Calculated properties

| compound | symmetry | system | theory | remark | result | experiment |
|---|---|---|---|---|---|---|
| PbSi3CGe3 | R3m, #160 | - | DFT (PBEsol) | doubtful: it includes the strain energy of another functional's geometry | formation enthalpy 0.38 eV per atom | - |
| Ni5Au2 | C2/m | - | MACE-MPA-0 (machine-learned potential) | - | formation enthalpy 0.11 eV per atom | - |
| YMnTeO6 | C2/c | - | DFT (r2SCAN) | - | maximum site-projected spin moment 3.730 μ_B | - |
| WVS3Se | P3m1, #156 | +1% uniaxial strain along [11-20] | HSE03 | - | maximum site-projected spin moment 1.004 μ_B | - |
| Pb2HfTiSe6 | Pmm2, #25 | - | SevenNet-0 (machine-learned potential) | - | V/N 29.6 Å^3/atom | - |
| InGa3AlAs5 | C2, #5 | C2 order with 50% unlike pairs | MACE-MPA-0 (machine-learned potential) | - | formation enthalpy -0.34 eV per atom | - |
| barium titanate (BaTiO3) | Amm2, #38 | +3% uniaxial strain along [010], other dimensions held | r2SCAN0 | - | theoretical band-gap energy 4.86 eV | unstrained BaTiO3 (P4mm): band gap = 3.3 eV |
| MnCo | P-6m2, #187 | - | SevenNet-l3i5 (machine-learned potential) | - | formation enthalpy -0.07 eV per atom | - |